Calculated properties

When a (001) film of RuPt4 (about 14 Å thick ({110} on the underlying cubic axes)) is calculated with DFT-PBEsol, the cell parameter a is 2.749 Å, the lattice constant b is 3.871 Å, the mean distance to the closest neighbouring atom is 2.669 Å and the height difference Δz between the highest and lowest atoms is 12.13 Å.